Computed values

full-Heusler VRu2Ga, (110)-oriented surface, d_slab = 6.3 Å by PBEsol → WF 4.71 eV
SrSn4 [Cmcm], (110) surface, 13.7 Å film by r2SCAN → WF 3.44 eV
Sc8CS4 [R-3m, #166], neutral interstitial C (C_i), supercell size: 26 atoms by BEEF-vdW → density of electronic states g(E) within roughly 0.4 eV on either side of the Fermi level 0.521 states/eV per atom
VTe4 [P4/mcc], (100) surface, 6.4 Å film by PBEsol → average nearest-neighbor distance 2.768 Å, film thickness (nucleus to nucleus) 4.079 Å, minimum distance between any two atoms 2.732 Å
Co2PtCu2 [Immm, #71] by EAM (force field) → cell volume per atom 11.8 Å³ per atom
SrZnSi [P6_3/mmc, #194] by HSE06 (remark: doubtful: the average over energy may be far from the value at the Fermi level itself, and can even change the other way) → density of electronic states g(E) within roughly 0.4 eV on either side of the Fermi level 0.159 states/eV per atom
LaZnGe [Cmcm, #63] by r2SCAN → Debye characteristic temperature from elastic data 342.7 K
La2Nb2O5S2 [I4/mmm, #139], neutral missing S atom (V_S), supercell size: 33 atoms by optB88-vdW → density of electronic states g(E) within roughly 0.4 eV on either side of the Fermi level 0.331 states/eV per atom